First-principles data

Q: What does harmonic transition-state theory on optB88-vdW//rev-vdW-DF2 give for the reaction Pt(MeCp)(CH3)3* → Pt(MeCp)(CH2)(CH3)2* + H* on Pt(111) (remark: the same calculation in rev-vdW-DF2 missed its lab check on barriers; an adsorbate's ring lies on the surface, and has nearly left its metal)?
A: The log10 of the backward rate constant in site⁻¹ s⁻¹ at 300 °C and unit coverages is -5.3.

Q: What does DFT-r2SCAN give for the bound H–vacancy pair, with the vacancy on the Nb site, in hexagonal NbSi2 in P6_222 (H coordinated by 2 Si and 1 Nb, vacancy formation energy included, H referenced to H2 gas and removed Nb to elemental Nb) (remark: not checked against measurements)?
A: The heat of solution without zero-point correction is 4.26 eV and the heat of solution with zero-point correction is 4.30 eV.